Computed values

Within DFT-r2SCAN, the bcc W(110) / Pd3Si-terminated Fe2P-type Pd2Si(0001) junction (stacking from bottom to top, 21:4 coincidence cell, strain ≤ 1.9%, close-packed rows rotated by 14° from one crystal to the next) (remark: an idealized interface) is found to have a net Bader charge per area of the lower W of 3.1 e/nm² and a net Bader charge per area of the upper Pd2Si of -3.1 e/nm².
Zr3O (zirconium oxide) (space group R-3c, No. 167) (r2SCAN-relaxed structure) was studied in DFT-PBEsol, where its ballistic conductance per area (across the (0001) plane) equals 0.315 ×10¹⁵ S/m², its ballistic conductance per area (across the (10-10) plane) equals 0.184 ×10¹⁵ S/m², its ballistic conductance per area (across the (11-20) plane) equals 0.184 ×10¹⁵ S/m² and its ballistic conductance per area (across the (10-11) plane) equals 0.196 ×10¹⁵ S/m².